PBEsol predicts that In4PAsSb2 in R3m (under 1 GPa) has a volume of 30.0 Å³/atom.